r2SCAN+U gives Gd3TiO6 in P1 (remark: the magnetic order is undecided) a site magnetic moment (max.) of 6.87 μ_B, a saturation magnetic polarisation Js of 0.58 T and an energy by which FM order is favored over the best competing order of -8.7 meV per magnetic atom.